amorphous form of InGaZnO4, O atom (bonded to 1 In and 2 Ga at 1.81 to 2.18 Å), no defects, quench #3 | HSE06 on r2SCAN geometries (remark: such values missed their lab check; a learned potential made the glass) | ¹⁷O quadrupole coupling C_Q (eQV_zz/h) 5.73 MHz